Computed values

[DFT-r2SCAN] Ca2Pt3Si in R-3m: atomic volume = 17.9 Å³/atom
[DFT-r2SCAN] LiNpTiS4 in Imma: Fermi-level density of states = 0.26 per eV per atom
[DFT-r2SCAN] Li3CmAs2 in P-3m1: number of electrons in occupied 6d states per curium atom = 2.1, number of electrons in occupied 5f states per curium atom = 7.1, Cm 5f band centre vs. EF (occupied states) = -3.87 eV, number of 4s electrons per arsenic atom in filled states = 1.6, occupied As 4s band center relative to the Fermi level = -10.68 eV, number of 4p electrons per arsenic atom in filled states = 4.4
[r²SCAN+rVV10 shifted to the HSE06 gap] Cs₂NpBr₅Cl in I4mm: zero-frequency electronic refractive index = 1.80, electronic contribution to the dielectric constant = 3.25, n(589 nm) = 1.84, optical birefringence (λ → ∞) = 0.014, optical anisotropy Δn (589 nm) = 0.016, Abbe number = 27